Computed values

Ti3Nb2MoB4 (Amm2) was studied in r2SCAN, where its density ρ equals 6.57 g/cm^3, its energy relative to competing phases equals 32 meV/atom, its cohesive energy per atom equals 6.43 eV atom⁻¹ and its DOS at the Fermi level equals 0.55 per eV per atom.
ZrV2Al4 (#139) was studied in r2SCAN, where its density ρ equals 4.46 g/cm^3, its cohesive energy per atom equals 4.67 eV atom⁻¹ and its DOS at the Fermi level equals 0.26 per eV per atom.
Within r2SCAN, Fe2Rh5Si (#55) is found to have a density ρ of 10.22 g/cm^3, an energy relative to competing phases of -8 meV/atom, a cohesive energy per atom of 5.56 eV atom⁻¹ and a DOS at the Fermi level of 0.39 per eV per atom.
Within r²SCAN+rVV10, CsSbTe2 (#166) is found to have a density ρ of 5.45 g/cm^3, an energy relative to competing phases of 22 meV/atom and a cohesive energy per atom of 2.77 eV atom⁻¹.
V3Pd (#225) was studied in r2SCAN, where its density ρ equals 7.70 g/cm^3, its energy relative to competing phases equals 145 meV/atom, its cohesive energy per atom equals 4.55 eV atom⁻¹ and its DOS at the Fermi level equals 1.36 per eV per atom.
AgSb15Si16Te48 (#146) was studied in r²SCAN+rVV10, where its density ρ equals 5.53 g/cm^3, its energy relative to competing phases equals 3 meV/atom, its cohesive energy per atom equals 3.16 eV atom⁻¹ and its DOS at the Fermi level equals 0.22 per eV per atom.
Within r2SCAN, Li4Tb3Sn4 (#71) is found to have a density ρ of 6.63 g/cm^3, an energy relative to competing phases of -16 meV/atom and a DOS at the Fermi level of 0.23 per eV per atom.
Within r2SCAN, AgIn8 (I4/mmm) is found to have a density ρ of 7.60 g/cm^3, a cohesive energy per atom of 2.43 eV atom⁻¹ and a DOS at the Fermi level of 0.43 per eV per atom.